At the r²SCAN level, an In atom (bonded to 5 O; to 6 O without the defect; 3.76 Å from the defect) at an O vacancy holding one H (charge +1; as H on metal; the missing O was bonded to 1 In, 1 Ga and 2 Zn; nearest metals Zn at 1.6 Å, In at 2.2 Å, Zn at 2.6 Å, Ga at 3.1 Å and In at 3.4 Å) in a-InGaZnO<sub>4</sub> model prepared by cooling at 270 K/ps (remark: not checked against measurements; a learned potential made the glass; includes a lasting rearrangement of the glass; without the cell's charged background, about 0.2 eV higher per unit of positive charge; with the core hole its sign may differ) shows an initial-state indium 1s core-electron binding energy minus its mean value in the film without defects of 0.79 eV and an initial-state In 1s core-level binding energy shift relative to the same atom in the defect-free structure of 0.29 eV.